Simulation summary

[r²SCAN] germanium-antimony-tellurium-sulfur glass (34 at.% Ge, 9 at.% Sb, 36 at.% Te and 21 at.% S) (remark: a learned potential made the glass): static dielectric constant = 25.3
[r²SCAN] IGZO glass (In:Ga:Zn = 43:31:26) (remark: a learned potential made the glass): static dielectric constant = 14.6